Simulation summary

Compound	Space group	Case	Method	Remark	Result
Co3PtPd	R3m	-	PBEsol	-	lowest q = 0 optical phonon frequency ν_opt (minus sign if imaginary) 65.53 cm-1
stannite-type Cu2HgSnS4	-	gold substitutional on mercury, site fraction 1/4	PET-OMAD-S (machine-learned potential)	-	energy of substitution 0.58 eV
rhombohedral LiH3N3C3O3Cl	R3m	neutral hydrogen vacancy, 28-atom host supercell	PBEsol+SOC	-	net spin magnetisation per cell 1 μB; highest spin magnetic moment among all atomic sites 0.398 μB; largest orbital moment magnitude on any atom 0.010 μB
triclinic copper titanium oxide CuTiO3	P-1	fluorine substitutional on oxygen (site 3 of 3), site fraction 1/18	HSE06	doubtful	computed maximum bandgap in the neighbourhood of the Fermi energy 0.688 eV
tetragonal intermetallic NbRhAu	I4mm	neutral rhodium antisite on the gold site, 27-atom supercell, referenced to the pure elements	HSE06	doubtful: it includes the strain energy of another functional's geometry	E_f -0.60 eV
monoclinic intermetallic In5Sn6	C2/m	(110) facet, t_film = 5.4 Å	LDA	-	D(E) averaged from about 0.2 eV below to about 0.2 eV above E_F 0.510 states/eV per atom
tetragonal intermetallic Ta4Co5	I4/mmm	(100) facet, t_film = 8.0 Å	HSE06	doubtful: it includes the strain energy of another functional's geometry	surface energy σ 3.25 J/m²
RhCoAl2	Fm-3m	(110) surface, 16.4 Å film	r2SCAN	-	surface energy σ 2.13 J/m²
tetragonal intermetallic MgZr4Cu	P4/mmm	-	PBEsol	-	D(E) averaged from about 0.2 eV below to about 0.2 eV above E_F 0.740 states/eV per atom; arithmetic mean of the Voigt and Reuss shear moduli 37.34 GPa; modulus of elasticity (Hill average) 97.43 GPa; elastic tensor component C11 146.3 GPa; elastic tensor component C12 31.51 GPa; elastic tensor component C13 70.33 GPa
monoclinic magnesium cadmium zinc oxide Mg3Cd2Zn3O8	Cm	-	HSE06	-	computed maximum bandgap in the neighbourhood of the Fermi energy 2.134 eV; computed occupied-unoccupied gap 2.134 eV
cubic AgBC4N4	P-43m	tellurium substitutional on boron, site fraction 1/4	EV93	-	net spin magnetisation per cell 1 μB; highest spin magnetic moment among all atomic sites 0.296 μB
Au2AgIn2	Pmmn	-	r2SCAN	-	cell volume per atom 21.2 Å3/atom
monoclinic tantalum tungsten rhenium sulfide TaWReS6	Cm	sheet, 1-layer-thick film	rVV10	-	formation energy -0.85 eV per atom
orthorhombic palladium selenide Pd3Se	Cmcm	(100) facet, t_film = 11.5 Å	r²SCAN+SOC	-	D(E) averaged from about 0.2 eV below to about 0.2 eV above E_F 0.550 states/eV per atom
cubic intermetallic HfRuCoAl	F-43m	-	PBEsol	-	arithmetic mean of the Voigt and Reuss shear moduli 108.0 GPa; modulus of elasticity (Hill average) 275.3 GPa; elastic tensor component C11 357.1 GPa; elastic tensor component C12 126.9 GPa; elastic tensor component C44 103.5 GPa; ν_H 0.275
rhombohedral SrLaAsS	R3m	(11-20) facet, t_film = 8.6 Å	HSE06	-	valence band maximum below the vacuum level 4.06 eV